DFT results

Q: What does HSE06 hybrid DFT give for a V_Zn center in zinc(II) oxide (ZnO) (charge -1, spin 1/2, about Cs symmetry, nucleus: Zn with 4 O at 1.96 to 1.98 Å, 3.56 Å from the atom with the most spin) (remark: the isotropic part lacks core polarization)?
A: The ⁶⁷Zn Fermi contact parameter a is -1.80 MHz and the axial hyperfine parameter b(⁶⁷Zn) (where A∥ = a + 2b) is -0.10 MHz.

Q: What does HSE06 hybrid DFT give for interstitial O in InGaZnO4 in P2/m (Ga and Zn ordered in rows, charge -1, spin 1/2, about Cs symmetry, nucleus: Zn with 5 O at 1.96 to 2.15 Å, 1.96 Å from the atom with the most spin, mean of 2 alike) (remark: this charge is never the stable one; the state is in doubt; the isotropic part lacks core polarization)?
A: The ⁶⁷Zn Fermi contact parameter a is -22.7 MHz and the axial hyperfine parameter b(⁶⁷Zn) (where A∥ = a + 2b) is 0.60 MHz.